Calculated properties

amorphous Si3N4 with 4.3×10¹⁴ cm⁻² NH2 and 4.3×10¹⁴ cm⁻² NH, reaction N-H* + Hf(NMe2)4 → N-Hf(NMe2)3* + HNMe2 (Hf(NMe2)4 = tetrakis(dimethylamido)hafnium) at a full inhibitor layer of dichlorodimethylsilane (bound by SiMe2Cl2 + H* → SiC2H6Cl* + HCl; 2.6 per nm²), 1.16 nm² supercell / HSE06-D3(BJ)//r2SCAN+rVV10 (remark: not checked against measurements; its edge-sharing tetrahedra may be unusually reactive; one patch of a glass that a learned potential made; the slab has a lower form) / transition-state energy referenced to the reactants at infinite separation 1.10 eV / activation energy from the adsorbed state 1.92 eV / ΔETS, inhibited minus uninhibited surface, each at its best site 2.03 eV / reaction energy from the separated reactants to the adsorbed products 0.95 eV / ΔE_rxn (separated reactants → separated products) 0.29 eV
RuF(CO)4 + F⁺ + 2e⁻ channel in the electron ionization of gas-phase RuF2(CO)4 / PBE0-D3(BJ)//ωB97X-D3(BJ) (remark: not checked against measurements) / thermodynamic threshold energy at 0 K 21.18 eV
cubic InP (F-43m, no. 216), (111) intrinsic stacking fault, biaxially compressed by 2% in the plane / LDA on r2SCAN geometries / electron potential-energy step across the fault, towards the cation face 0.003 eV
non-crystalline In–Ga–Zn oxide with [In]:[Ga]:[Zn] = 3:1:2, O atom (neighbours Ga at 1.87 Å (which has 4 O), In at 2.17 Å (5 O), In at 2.21 Å (6 O); 2.96 Å from the defect) at an O vacancy (charge 0; the missing O was bonded to 1 In, 1 Ga and 2 Zn; nearest metals Ga at 1.7 Å, Zn at 1.8 Å, Zn at 1.9 Å, In at 2.6 Å and Ga at 3.3 Å) / r2SCAN with half a core hole (remark: such values missed their lab check; a learned potential made the glass) / O K-edge absorption onset shift relative to the same atom without the defect -0.28 eV / shift of the intensity-weighted mean energy of the O K-edge absorption vs. the same atom with the defect absent -0.38 eV